ScAlBi$_{2}$O$_{6}$ [#8] by r2SCAN+D3(BJ) => hole effective mass (harmonic mean over directions) 3.024 m_e, highest Γ-point phonon frequency of the simulation cell 609.6 cm^-1
CdAlInSeTe3 [P1] by GGA-PBEsol => hole effective mass (harmonic mean over directions) 0.270 m_e, isotropic shear modulus μ (Hill approximation) 16.22 GPa, Young's modulus E in the Hill approximation 41.02 GPa, highest Γ-point phonon frequency of the simulation cell 336.6 cm^-1, ΔE$_{mix}$ vs. P1 CdAl$_{2}$SeTe$_{3}$ and P1 CdIn$_{2}$SeTe$_{3}$ -2.243 meV atom⁻¹, Hill-averaged Poisson ratio 0.264
BaAsH [R3m] by r2SCAN-L => hole effective mass (harmonic mean over directions) 0.341 m_e
LiYPtSi [#216] by GGA-PBEsol => hole effective mass (harmonic mean over directions) 0.294 m_e, isotropic shear modulus μ (Hill approximation) 38.97 GPa, Young's modulus E in the Hill approximation 105.2 GPa, stiffness matrix element C11 167.5 GPa, stiffness matrix element C12 91.47 GPa
SrAg$_{2}$Se$_{2}$ [#164] by HLE16 => hole effective mass (harmonic mean over directions) 0.571 m_e
Ga$_{2}$B$_{4}$As$_{3}$Sb$_{3}$ [#156] by vdW-DF-C09 => hole effective mass (harmonic mean over directions) 0.184 m_e
Be$_{3}$Hg$_{2}$Se$_{3}$Te$_{2}$ [#8] by GGA-PBEsol => hole effective mass (harmonic mean over directions) 0.478 m_e
CdZn5Se2Te4 [P3m1] by MVS => hole effective mass (harmonic mean over directions) 0.391 m_e
Fr$_{2}$LiScBr$_{2}$Cl$_{4}$ [#139] by r²SCAN => hole effective mass (harmonic mean over directions) 1.334 m_e
CsZnP [#187] by r²SCAN => hole effective mass (harmonic mean over directions) 0.260 m_e
CsLuCdBr$_{6}$ [#149] by r²SCAN (remark: doubtful) => hole effective mass (harmonic mean over directions) 3.305 m_e
Ga$_{2}$AlP$_{2}$As [#44] by r²SCAN => hole effective mass (harmonic mean over directions) 0.244 m_e
InAl$_{4}$As$_{3}$Sb$_{2}$ [#44] by TASK => hole effective mass (harmonic mean over directions) 0.255 m_e
Be$_{4}$CdZn$_{3}$Se$_{8}$ [#156] by r²SCAN => hole effective mass (harmonic mean over directions) 0.583 m_e
LaGaCO [#166] by r²SCAN => hole effective mass (harmonic mean over directions) 0.974 m_e
Si$_{2}$Te$_{3}$S [#8] by LDA (remark: doubtful: the gap is so narrow that the bands may be inverted) => hole effective mass (harmonic mean over directions) 0.981 m_e
RbGaBr2Cl [P-1] by r2SCAN+D3(BJ)-ATM (remark: doubtful) => hole effective mass (harmonic mean over directions) 1.934 m_e
HfZrSnS6 [P312] by TASK => hole effective mass (harmonic mean over directions) 0.966 m_e
Ag2TaNb5O16 [P1] by r²SCAN => hole effective mass (harmonic mean over directions) 2.168 m_e
ScInS2 [R3m] by BLYP => hole effective mass (harmonic mean over directions) 0.364 m_e
PbCd2ZnSe4 [Pm] by GLLB-SC => hole effective mass (harmonic mean over directions) 0.799 m_e
LuScCF$_{2}$ [#12] by r2SCAN+D3(BJ) (remark: doubtful) => hole effective mass (harmonic mean over directions) 0.884 m_e
Li$_{2}$ZnGeTe$_{4}$ [#121] by GGA-PBEsol (remark: doubtful) => hole effective mass (harmonic mean over directions) 0.272 m_e
Zr2CN4 [P-3m1] by BEEF-vdW => hole effective mass (harmonic mean over directions) 1.967 m_e
CaMgSe$_{2}$ [#160] by WC => hole effective mass (harmonic mean over directions) 0.381 m_e
MgCd2Zn2O5 [Imm2] by GGA-PBEsol => hole effective mass (harmonic mean over directions) 0.329 m_e, isotropic shear modulus μ (Hill approximation) 28.24 GPa, Young's modulus E in the Hill approximation 78.67 GPa, Hill-averaged Poisson ratio 0.393, longitudinal sound velocity v$_{l}$ (polycrystalline) 5.295 km s⁻¹
SrAl$_{2}$O$_{4}$ [#227] by GGA-PBEsol => hole effective mass (harmonic mean over directions) 1.978 m_e, isotropic shear modulus μ (Hill approximation) 34.09 GPa, Young's modulus E in the Hill approximation 95.43 GPa, stiffness matrix element C11 174.9 GPa, stiffness matrix element C12 149.9 GPa
CsRbIn$_{2}$Cl$_{6}$ [#8] by AM05 (remark: doubtful) => hole effective mass (harmonic mean over directions) 1.983 m_e
N4I3BrCl4 [P-1] by r2SCAN+D3(BJ) (remark: doubtful) => hole effective mass (harmonic mean over directions) 1.250 m_e
BaTaNbF$_{6}$ [#149] by HISS+SOC (remark: doubtful) => hole effective mass (harmonic mean over directions) 0.147 m_e
Sr$_{2}$Sn$_{4}$TeS$_{5}$ [#5] by revTPSS => hole effective mass (harmonic mean over directions) 0.217 m_e
Al4P3As [P-4m2] by revTPSS => hole effective mass (harmonic mean over directions) 0.351 m_e